Crystal & Space group & Case & Theory & Result \\
\hline
Ba2SbO6 & Fm-3m, No. 225 & - & MACE-MPA-0 (machine-learned potential) & min. optical phonon freq. at Γ (imag. as negative) -105.9 cm⁻¹ \\
CdPb2S3 & Immm, No. 71 & - & DFT (r2SCAN) & min. optical phonon freq. at Γ (imag. as negative) -38.86 cm⁻¹; relative permittivity ε_r (electronic contribution, averaged over directions) 11.53; n_avg (long-wavelength limit, mean over directions) 3.396 \\
PbSi3Ge4 & R3m, No. 160 & (0001) plane strained biaxially by -2.25% & PET-MAD-S 1.6 (machine-learned potential) & min. optical phonon freq. at Γ (imag. as negative) 32.94 cm⁻¹ \\
Mg2Pd2Sn & Immm & - & DFT (PBEsol) & min. optical phonon freq. at Γ (imag. as negative) 50.24 cm⁻¹ \\
SnGe4Si & Imm2, No. 44 & - & DFT (PBEsol) & min. optical phonon freq. at Γ (imag. as negative) 56.75 cm⁻¹ \\
ZnV2O6 (zinc metavanadate) & C2, No. 5 & - & DFT (PBEsol) & min. optical phonon freq. at Γ (imag. as negative) 54.54 cm⁻¹; relative permittivity ε_r (electronic contribution, averaged over directions) 4.610; n_avg (long-wavelength limit, mean over directions) 2.147 \\
CoNi & R-3m, No. 166 & - & DFT (r2SCAN) & min. optical phonon freq. at Γ (imag. as negative) 134.6 cm⁻¹ \\
TiW3CN3 & P-6m2, No. 187 & - & DFT (PBEsol) & min. optical phonon freq. at Γ (imag. as negative) 169.8 cm⁻¹; ab-plane electron-phonon resistivity at 300 K 17.80 μΩ-cm; phonon-limited electrical resistivity ρ_c at 300 K 12.80 μΩ-cm; λ 0.246; mean free path of electrons at 300 K 11.17 nm \\
Ca4Au & Pm-3m & - & HISS & min. optical phonon freq. at Γ (imag. as negative) 44.08 cm⁻¹ \\
CdZn4O5 & R3m, No. 160 & (0001) plane strained biaxially by +1% & DFT (r2SCAN) & min. optical phonon freq. at Γ (imag. as negative) 37.93 cm⁻¹ \\
CdSiN2 & I-42d, No. 122 & +2.4% biaxial strain in (001), no Poisson relaxation & SOGGA & min. optical phonon freq. at Γ (imag. as negative) 115.7 cm⁻¹; relative permittivity ε_r (electronic contribution, averaged over directions) 6.056; n_avg (long-wavelength limit, mean over directions) 2.461; birefringence Δn (n_e − n_o) -0.071 \\
antifluorite magnesium methanide & - & +3% biaxial strain in (001), no Poisson relaxation & vdW-DF-cx & min. optical phonon freq. at Γ (imag. as negative) 334.4 cm⁻¹ \\